Pt4Cu3Al [No. 139]; PET-OMAD-S (machine-learned potential); VRH shear modulus G: 70.35 GPa; modulus of elasticity (Hill average): 188.8 GPa; elastic stiffness coefficient c11: 287.3 GPa; elastic stiffness coefficient c12: 148.2 GPa; elastic stiffness coefficient c13: 174.1 GPa; elastic stiffness coefficient c33: 228.3 GPa
ordered AuAlSe0.5S1.5 [No. 5]; AK13; directionally averaged hole effective mass (harmonic mean): 0.807 m0
SrPdF6 [No. 148]; HSE; unit cell dimension a: 5.548 Å; c: 15.03 Å; crystallographic density D_x: 3.830 g/cc; average nearest-neighbour interatomic distance: 1.969 Å
UCuBi2 [No. 129]; HISS (remark: not the ground state); density of states within about 0.2 eV of the Fermi energy: 0.378 states/eV per atom; spin polarization near the Fermi level: 35.80 %; maximum spin magnetic moment on a single atom: 2.146 μB
Ti2MoWAg6Al6 [Fmmm], +2.4% uniaxial strain along [010]; GGA-PBEsol; volume per atom: 16.0 Å³ per atom
PbSi8C [No. 160]; r²SCAN; volume per atom: 19.7 Å³ per atom
C18H12CuS12 [P-1]; optB88-vdW (remark: doubtful: it includes the strain energy of another functional's geometry); heat of formation: 0.02 eV atom⁻¹
Cs4NiO4 [No. 12]; SCAN+rVV10; net magnetization: 0.22 μB/atom
Ba6AlSbP [No. 174]; PET-OMat-S (machine-learned potential); heat of formation: -0.57 eV atom⁻¹
ordered HgSe0.125Te0.875 [No. 25], (001)-plane biaxial strain: +1.2%; r²SCAN; calculated VBM–CBM gap: 0.00 eV
MoW [P4/nmm]; WC; density of states within about 0.2 eV of the Fermi energy: 0.537 states/eV per atom; mean Fermi speed: 5.006 10⁵ m/s
Pb3CdSSe3 [No. 44]; M06-SX; calculated minimum direct energy gap: 1.719 eV